DFT results

crystal, symmetry, theory, heat of formation [eV per atom]
AlB2-type ThNi2, -, r2SCAN+rVV10, -0.4
BeSiO3, "Aem2, #39", DFT-PBEsol, -2.8
CuNiF4, "Cmmm, #65", DFT-r2SCAN, -2.0
simmonsite Na2LiAlF6, -, DFT-r2SCAN, -3.4
Cs2NaBiCl6, Fm-3m, r2SCAN+rVV10, -1.9
Li2SrSnS4, "I-42m, #121", r2SCAN+rVV10, -1.4
BiScO3, "R-3, #148", DFT-r2SCAN, -2.5
BaAl2Se4, Cccm, DFT-r2SCAN, -1.5
BaSeS, "P-1, #2", r2SCAN+rVV10, -1.7
scheelite-type YVO4, -, r2SCAN+rVV10, -3.3
YBi3(AsO4)4, "P1, #1", DFT-r2SCAN, -1.7
C14 LuMg2, "P6_3/mmc, #194", DFT-r2SCAN, -0.1
Cu2As, "P4/nmm, #129", DFT-r2SCAN, 0.0
Li2BaSnS4, I-42m, r2SCAN+rVV10, -1.5
Ba5Al4HfO13, "P6_3/mmc, #194", DFT-r2SCAN, -3.3
BaYAgTe3, "Cmcm, #63", r2SCAN+rVV10, -1.5
NaGaSiTe4, "I-4, #82", r2SCAN+rVV10, -0.4
LaY2O3Br3, "C2/m, #12", DFT-r2SCAN, -3.2
LaPt4B, "P6/mmm, #191", r2SCAN+rVV10, -0.9
SrAl2Ge2, "P-3m1, #164", r2SCAN+rVV10, -0.5
Pb7BeI16, "Cm, #8", rev-vdW-DF2, -0.6
Sr3BN3, "P6_3/m, #176", DFT-r2SCAN, -1.0
Ti2NiSn, P-4m2, DFT-r2SCAN, -0.4
Hf(HPO3)2, "P-3m1, #164", DFT-r2SCAN, -2.3
CsCeO2F, "P4/mmm, #123", r2SCAN+rVV10, -3.3
BiRhTe, "Pc, #7", r2SCAN+rVV10, -0.4
ScMg2, "P-3m1, #164", DFT-r2SCAN, 0.0
Li3AgO2, "Ibam, #72", DFT-r2SCAN, -1.5
Ca2PtGe, "Amm2, #38", DFT-r2SCAN, -0.9
ScRhGe, "Pnma, #62", DFT-r2SCAN, -1.1
BaPbSnF6, "P4/nmm, #129", r2SCAN+rVV10, -3.1
La2Pt2InSnGe2, Amm2, DFT-r2SCAN, -1.0